Calculated properties

MoCrN2 (space group R-3m, #166) was studied in AM05 (remark: not the ground state), where its computed band gap Eg equals 0.0 eV.
Within DFT (r2SCAN), Al2PtCo (space group P2/m, #10) is found to have a computed band gap Eg of 0.0 eV.